DFT results

compound	symmetry	case	method	remark	result
hydroxylated α-cristobalite SiO₂(101) (single silanols, 4.9 OH/nm²)	-	band of the Si-O stretch of OH bonded to Si (one mode per cell) at the reacting site after the step B-O-H* + Hf(NMe2)4 → B-O-Hf(NMe2)3* + HNMe2 (earlier: BCl3 binds at O-H and loses Cl as HCl, then H2O replaces the grafted group's Cl with OH, releasing HCl (twice)), 1.6 nm² supercell	r2SCAN+rVV10	not checked against measurements; the product may have lower forms	absolute IR intensity A per cell (E-field perpendicular to the surface) 210 km/mol
monoclinic HfO2	P21/c	C on O's site next to Y on Hf's site, charge +2, spin 1/2, on the O site with 3 Hf at a mean 2.08 Å, about C1 symmetry, nucleus: Hf with 6 O at 2.06 to 2.22 Å and 1 C at 2.30 Å, 2.3 Å from the atom with the most spin	PBEsol on HSE06 geometries	the isotropic part lacks core polarization	isotropic hyperfine coupling constant of ¹⁷⁷Hf 32.5 MHz; ¹⁷⁷Hf dipolar HFC A_dip (A∥ = A_iso + 2A_dip) 11.1 MHz